{"compound": "NH4I", "space_group": "Imm2", "method": "PBEsol", "average volume per atom [Å³/atom]": 16}